According to PBEsol ΔSCF on r2SCAN+rVV10 geometries, an S atom (bonded to H and C, and to Si of the surface) of intact adsorbed MeSH on bare Si(100), with buckled dimers (p(2×2)) (coverage 0.85 per nm²) (remark: not checked against measurements; at best metastable, as a reacted form is lower) has a core-level S 2p3/2 binding-energy shift (relative to S bonded to H and C in gaseous MeSH) of -0.23 eV.
At the PBEsol ΔSCF on r2SCAN+rVV10 geometries level, an S atom (in a molecule with no bond to the surface; bonded to H and C; accepting 2 H bonds from O) of intact adsorbed BuSH on OH-terminated amorphous SiO2 (4.1 OH nm⁻²) (surface coverage 0.69 nm⁻²) (remark: not checked against measurements; one small patch, and a learned potential made the glass; the surface is metastable, as it has a lower form) shows a core-level S 2p3/2 binding-energy shift (relative to S bonded to H and C in gaseous BuSH) of 0.50 eV.